| compound | space group | functional | remark | bulk over shear modulus | longitudinal sound speed [km/s] | transverse sound speed [km/s] | mean sound speed [km/s] | Debye temperature [K] | minimum lattice thermal conductivity [W/(m K)] |
|---|---|---|---|---|---|---|---|---|---|
| Ba2 Mn1 O7 Si2 | C2/c | r2SCAN+U | - | 2.56 | 5.14 | 2.60 | 2.92 | 350 | 0.93 |
| La-Ru-Zn compound La3Ru2Zn9 | Immm | DFT (r2SCAN) | metallic, and in good metals electrons carry most of the heat | 2.55 | 3.82 | 1.94 | 2.17 | 243 | 0.60 |
| O13 Re2 S2 | Pba2 | r2SCAN+rVV10 | - | 1.18 | 3.26 | 2.06 | 2.26 | 281 | 0.71 |
| Zr-V-Rh compound Zr2V3Rh | R-3m | DFT (r2SCAN) | metallic, and in good metals electrons carry most of the heat | 2.78 | 5.90 | 2.91 | 3.27 | 382 | 1.0 |